formula & symmetry & system & method & remark & result \\
\hline
SiF4 adsorbed on Si-precovered Mo(321) with 16.2 Si atoms per nm² & - & surface cell area 1.11 nm² & optB88-vdW//rev-vdW-DF2 & the same calculation in rev-vdW-DF2 missed its lab check on clean surfaces & adsorption energy (negative if bound) -0.33 eV; change in adsorption energy from the clean surface (positive if weaker) 0.02 eV \\
amorphous InGaZnO4 generated with a cooling rate of 3 K/ps & - & Ga atom (bonded to 5 O; 2.93 Å from the defect) at interstitial H (charge +1; as a hydroxyl; nearest metals Zn at 2.4 Å, Zn at 2.4 Å, In at 2.5 Å, Ga at 2.6 Å and Ga at 2.9 Å) & HSE06 on r2SCAN geometries & such values missed their lab check; a learned potential made the glass; includes a lasting rearrangement of the glass & quadrupole coupling C_Q of ⁷¹Ga 19.0 MHz \\
alpha-cristobalite SiO2(101) with 4.9 surface NH2 sites/nm² & - & inhibitor layer of butanethiol (bound by BuSH + NH2* → C4H9S* + NH3), 1.63 nm² supercell & ωB97M-V//r2SCAN+rVV10 & r2SCAN+rVV10 missed its lab check on layers' densities and losses; the slab has a lower form; this layer may not form & reaction energy per added molecule (from 3.7 to 4.3 per nm²) -0.26 eV; reaction energy per added molecule (from 4.3 to 4.9 per nm²) -0.35 eV \\
diamond cubic Si & Fd-3m & interstitial Mo & r2SCAN with HSE06 band edges & a lower state may be missing; such peaks were too low in GaN & emission peak if radiative (electron capture at charge +1) 0.69 eV \\
adsorbed CH2NH on Ru(10-15) & - & - & optB88-vdW//rev-vdW-DF2 & the same calculation in rev-vdW-DF2 missed its lab check & adsorption energy (negative if bound) -2.29 eV; formation energy (against CH4(g), NH3(g) and H2(g)) 0.06 eV \\
hydroxylated monoclinic HfO2(-111), with 2.3 terminal OH and 2.3 bridging OH per nm² & - & band of the C-F stretch of CF bonded to C and two F (mixed with the skeletal bend at C bonded to C and three F; one mode per cell) at the reacting site after the step OH* + CF3COOH → O2CCF3* + H2O, 1.3 nm² cell & r2SCAN+rVV10 & the product may have lower forms & mean length of the stretching bonds 1.337 Å; Cartesian force constant between the bond's two atoms (along the bond) 25.6 eV/Å²; share of the named motion in the band 46 % \\
amorphous mixed oxide of indium, gallium and zinc in the atomic proportions 1:3:6 & - & O atom (bonded to 1 Ga and 3 Zn at 1.91 to 2.23 Å), pristine, quenched model 2 & r2SCAN meta-GGA & such values missed their lab check; a learned potential made the glass & quadrupole coupling C_Q of ¹⁷O 1.51 MHz; field-gradient asymmetry η 0.08 \\
hydrogen interstitial defect in a-In-Zn-O, In/Zn = 2/1 & - & N = 168 atoms, sample 7 & HISS & a learned potential made the glass; the activation energy is too high, to judge by measurements; the highest saddle's energy is only estimated & long-range migration barrier from the deepest site (charge +1) 1.43 eV \\